Q: What does PBE give for a sheet of In4SSe2Te3?
A: The mean distance to the nearest neighbour is 2.700 Å, the height between the outermost atoms is 7.039 Å, the lattice constant a is 4.264 Å, the lattice constant b is 7.365 Å and the mean distance from the In site to its 6 nearest neighbours is 3.053 Å.

Task: estimate the PBE result for PtP2 in C2/c (on the lattice of NiP2).
Answer: mean distance to the nearest neighbour 2.164 Å and mean distance from the Pt site to its 4 nearest neighbours 2.240 Å

Task: estimate the PBE result for ordered Si₀.₅Ge₀.₅ in R3̄m, no. 166 ((0001) in-plane biaxial strain of +2%, no out-of-plane cell relaxation).
Answer: mean distance to the nearest neighbour 2.446 Å, shortest distance from Si to its first shell of neighbours 2.446 Å and longest distance from Si to its first shell of neighbours 2.449 Å

Task: estimate the PBE result for Pb2HfSnO6 in Pmm2 (on the lattice of Pb2TiSnO6).
Answer: mean distance to the nearest neighbour 2.114 Å and mean distance from the Hf site to its 5 nearest neighbours 2.029 Å

Task: estimate the PBE result for PtCuSn2 in Pnnm (+3% biaxial strain in the (001) plane, other dimensions held).
Answer: mean distance to the nearest neighbour 2.748 Å, shortest distance from Pt to its first shell of neighbours 2.727 Å and longest distance from Pt to its first shell of neighbours 2.812 Å

Q: What does PBEsol give for LiCdBi in F4̄3m, no. 216 (in the unit cell of LiMgBi)?
A: The mean distance to the nearest neighbour is 2.925 Å and the mean distance from the Cd site to its 4 nearest neighbours is 2.925 Å.

Q: What does r2SCAN give for ScIn₂YN₄ in P3m1, no. 156 ((112̄0) in-plane biaxial strain of +3%, no out-of-plane cell relaxation)?
A: The mean distance to the nearest neighbour is 2.189 Å, the shortest distance from In to its first shell of neighbours is 2.223 Å and the longest distance from In to its first shell of neighbours is 2.253 Å.

Task: estimate the PBE result for ordered LiTa₀.₅Nb₀.₅O₃ in R3̄, no. 148 (uniaxial ε_[0001] = +1.5%, ε_⊥ = 0).
Answer: mean distance to the nearest neighbour 2.006 Å, shortest distance from Li to its first shell of neighbours 2.026 Å and longest distance from Li to its first shell of neighbours 2.026 Å

Task: estimate the PBEsol result for MnFe₂Pd₄Ni₅ in Pmm2, no. 25 ((100) in-plane biaxial strain of +2.4%, no out-of-plane cell relaxation).
Answer: mean distance to the nearest neighbour 2.553 Å, shortest distance from Mn to its first shell of neighbours 2.627 Å and longest distance from Mn to its first shell of neighbours 2.831 Å

Q: What does PBEsol give for K₄HgCS in R3m, no. 160 ((0001) in-plane biaxial strain of +2%, no out-of-plane cell relaxation)?
A: The mean distance to the nearest neighbour is 2.711 Å, the shortest distance from Hg to its first shell of neighbours is 1.997 Å and the longest distance from Hg to its first shell of neighbours is 1.997 Å.

Q: What does PBE give for Ti₃VO₈ in Cm, no. 8 ((001) in-plane biaxial strain of +1%, no out-of-plane cell relaxation)?
A: The mean distance to the nearest neighbour is 1.891 Å, the shortest distance from Ti to its first shell of neighbours is 1.850 Å and the longest distance from Ti to its first shell of neighbours is 2.161 Å.

Q: What does r2SCAN give for HfNb₂Mo₃N₆ in P3m1, no. 156 (uniaxial ε_[11̄00] = +3%, ε_⊥ = 0)?
A: The mean distance to the nearest neighbour is 2.221 Å, the shortest distance from Mo to its first shell of neighbours is 2.203 Å and the longest distance from Mo to its first shell of neighbours is 2.235 Å.

Q: What does PBE give for a sheet of LiCuBr2 (+1% uniaxial strain in its plane, at right angles to a shortest lattice vector, other dimensions held)?
A: The mean distance to the nearest neighbour is 2.522 Å, the height between the outermost atoms is 2.774 Å, the shortest distance from Cu to its first shell of neighbours is 2.522 Å and the longest distance from Cu to its first shell of neighbours is 2.526 Å.

Q: What does r2SCAN give for SrCuSb in P63/mmc (+3% biaxial strain in the (0001) plane, other dimensions held)?
A: The mean distance to the nearest neighbour is 2.951 Å, the shortest distance from Sb to its first shell of neighbours is 2.684 Å and the longest distance from Sb to its first shell of neighbours is 2.684 Å.

Task: estimate the PBE result for NiPt₃Si₄ in Pm, no. 6 ((100) in-plane biaxial strain of +3%, no out-of-plane cell relaxation).
Answer: mean distance to the nearest neighbour 2.424 Å, shortest distance from Ni to its first shell of neighbours 2.409 Å and longest distance from Ni to its first shell of neighbours 3.013 Å

Task: estimate the PBE result for wurtzite GaN (in the unit cell of AlN).
Answer: mean distance to the nearest neighbour 1.906 Å and mean distance from the Ga site to its 4 nearest neighbours 1.907 Å

Q: What does PBE+D3(BJ) give for SnSSe in P6₃mc, no. 186 (in the unit cell of WSSe)?
A: The mean distance to the nearest neighbour is 2.638 Å and the mean distance from the Sn site to its 6 nearest neighbours is 2.685 Å.

In experiments on LiAl (Fd-3m), a = 6.37 Å (δ, cubic).
Task: estimate the PBEsol result for β-LiAl (remark: doubtful).
Answer: mean distance to the nearest neighbour 2.737 Å, lattice constant a 6.321 Å and mean distance from the Al site to its 8 nearest neighbours 2.737 Å

Task: estimate the PBEsol result for AgCuCr₂O₄ in C2/m, no. 12 (strained +6.75% in shear between [100] and [010]).
Answer: mean distance to the nearest neighbour 1.941 Å, shortest distance from O to its first shell of neighbours 1.892 Å and longest distance from O to its first shell of neighbours 2.035 Å

Task: estimate the r2SCAN+D3(BJ) result for WMo₂VS₈ in Imm2, no. 44 (strained +0.75% in shear between [001] and [010]).
Answer: mean distance to the nearest neighbour 2.378 Å, shortest distance from W to its first shell of neighbours 2.376 Å and longest distance from W to its first shell of neighbours 2.395 Å

Q: What does PBE give for LuVN₂F₂ in P4̄m2, no. 115 (remark: doubtful)?
A: The mean distance to the nearest neighbour is 1.977 Å.

Task: estimate the PBEsol result for MoSb in P6₃/mmc, no. 194 (remark: doubtful).
Answer: mean distance to the nearest neighbour 2.701 Å and mean distance from the Mo site to its 8 nearest neighbours 2.754 Å

Q: What does LDA give for CoNiGeSi in Pmn2₁, no. 31 (uniaxial ε_[010] = +2.4%, ε_⊥ = 0)?
A: The mean distance to the nearest neighbour is 2.280 Å, the shortest distance from Ge to its first shell of neighbours is 2.323 Å and the longest distance from Ge to its first shell of neighbours is 2.729 Å.

Task: estimate the PBE+D3(BJ) result for ordered SnSe₁.₅Te₀.₅ in P3m1, no. 156 (in the unit cell of Mo₂Se₃Te).
Answer: mean distance to the nearest neighbour 2.779 Å and mean distance from the Sn site to its 6 nearest neighbours 2.868 Å